First-principles data

* amorphous Zn2SiO4, reaction Zn-O + NH3 → Zn-NH2 + H-O of one molecule with one Zn-O bond, at one 2.07 Å bond picked as typical, with the attacked Zn bonded to 4 O, and the leaving O to 1 Si and 3 Zn at angles of 98°, 113° and 121° to the bond, before the molecule comes: r2SCAN+rVV10 (remark: a learned potential made the glass) Bader charge of the attacked Zn 1.30 e, Bader charge of the leaving O -1.48 e